Computed values

formula & theory & remark & result \\
\hline
silicon ditelluride (0001) deposited on magnesium bromide (0001) & r2SCAN+rVV10 & - & shortest interatomic distance across the interface 4.10 Å; interface dipole Δ 0.113 eV \\
stack of two AlSe monolayers & r2SCAN+rVV10 & this method failed a lab check: work of separation & W$_{sep}$ 0.223 J/m2 \\
interface of germanium with Al$_{0.625}$Ga$_{0.375}$As$_{0.875}$Sb$_{0.125}$, (110) orientation, at the in-plane lattice constant of GaAs & HSE06+SOC & - & barrier height for holes going from Ge to Al$_{0.625}$Ga$_{0.375}$As$_{0.875}$Sb$_{0.125}$ 0.714 eV; calculated band gap E$_g$ of Ge 0.711 eV; calculated band gap E$_g$ of Al$_{0.625}$Ga$_{0.375}$As$_{0.875}$Sb$_{0.125}$ 1.55 eV \\
interface of Zn$_{0.375}$Cd$_{0.625}$Se with Cd$_{0.5}$Mg$_{0.5}$S, (001) orientation, at the in-plane lattice constant of Zn$_{0.625}$Cd$_{0.375}$Se & HSE06+SOC & - & barrier height for electrons going from Zn$_{0.375}$Cd$_{0.625}$Se to Cd$_{0.5}$Mg$_{0.5}$S 0.450 eV; barrier height for holes going from Zn$_{0.375}$Cd$_{0.625}$Se to Cd$_{0.5}$Mg$_{0.5}$S 1.03 eV; calculated band gap E$_g$ of Zn$_{0.375}$Cd$_{0.625}$Se 1.60 eV; calculated band gap E$_g$ of Cd$_{0.5}$Mg$_{0.5}$S 3.09 eV \\